| Crystal | System | Theory | Remark | Potential step at a hole density of 10×10¹³ cm⁻² [mV] | Potential step at a hole density of 3×10¹³ cm⁻² [mV] | Potential step at a hole density of 1×10¹³ cm⁻² [mV] | Potential step at zero carrier density [mV] | ΔV at ne = 1×10¹³ cm⁻² [mV] | ΔV at ne = 3×10¹³ cm⁻² [mV] |
|---|---|---|---|---|---|---|---|---|---|
| CuInP2S6-type monolayer of CuInP2Se6 in its polar form | the polar form is taken with its dipole pointing up, doped by two symmetric gates, carriers at 300 K, atoms held fixed, steps are vacuum above minus below, each extrapolated to the plane midway between the outermost atoms | PBEsol | not checked against measurements | 352.7 | 344.3 | 327.8 | 316.0 | 313.3 | 309.4 |